Computed values

r2SCAN predicts that a near-interface Ga dangling bond (three As neighbours) with an extra F, HfO2 on GaAs(110) (depth 0.9 Å in GaAs, interface 2 = lower (110) GaAs face meeting HfO2) (remark: one site in one model; shallow levels aren't counted; a lower structure may be missing; the passivant also bonds to other atoms) has a stable charge state for EF from EV to EC in GaAs of 0.00 e.
HISS predicts that V_O near the Al2O3/GaAs(001) interface (Ga-terminated GaAs) (5.9 Å into the amorphous Al2O3 from interface 2, the lower cation-terminated (001) face of GaAs against Al2O3, at a site bonded to 3 Al) (remark: one site in one model; shallow levels aren't counted; includes a wider rearrangement of the stack; a lower structure may be missing) has a stable charge state for EF from EV to EC in GaAs of 2 e.